ordered SrMgSi0.75Ge0.25 (Pm)
functional: revM06
remark: doubtful: it includes the strain energy of another functional's geometry
ΔH_mix relative to SrMgSi (Pnma) and SrMgGe (Pnma): 0.087 meV atom⁻¹

Sr4Mg4SiGe3 (Pm)
functional: revM06
remark: doubtful: it includes the strain energy of another functional's geometry
ΔH_mix relative to SrMgSi (Pnma) and SrMgGe (Pnma): 0.103 meV atom⁻¹